G0W0@ωB97X-D3(BJ)//ωB97X-D3(BJ) predicts that gaseous SiH2Cl2 (name: dichlorosilane (DCS)) (remark: not checked against measurements) has an ionisation energy of occupied level 8, counted from the highest, degenerate levels grouped of 25.5 eV and an ionisation energy of occupied level 9, counted from the highest, degenerate levels grouped of 26.1 eV. G0W0@ωB97X-D3(BJ)//ωB97X-D3(BJ) predicts that gaseous AlCl3(NMe3) (name: trichloro(trimethylamine)aluminium) (remark: not checked against measurements) has an ionisation energy of occupied level 8, counted from the highest, degenerate levels grouped of 14.6 eV, an ionisation energy of occupied level 9, counted from the highest, degenerate levels grouped of 14.7 eV, an ionisation energy of occupied level 10, counted from the highest, degenerate levels grouped of 15.6 eV, an ionisation energy of occupied level 11, counted from the highest, degenerate levels grouped of 17.4 eV, an ionisation energy of occupied level 12, counted from the highest, degenerate levels grouped of 18.2 eV and an ionisation energy of occupied level 13, counted from the highest, degenerate levels grouped of 21.5 eV. G0W0@ωB97X-D3(BJ)//ωB97X-D3(BJ) predicts that gaseous SbH2(OMe) (name: dihydrido(methoxo)antimony) (remark: not checked against measurements) has an ionisation energy of occupied level 8, counted from the highest, degenerate levels grouped of 22.1 eV and an ionisation energy of occupied level 9, counted from the highest, degenerate levels grouped of 30.4 eV. G0W0@ωB97X-D3(BJ)//ωB97X-D3(BJ) predicts that gaseous GaCl(NH3) (name: amminechlorogallium) (remark: not checked against measurements) has an ionisation energy of occupied level 8, counted from the highest, degenerate levels grouped of 25.6 eV, an ionisation energy of occupied level 9, counted from the highest, degenerate levels grouped of 25.9 eV and an ionisation energy of occupied level 10, counted from the highest, degenerate levels grouped of 28.7 eV.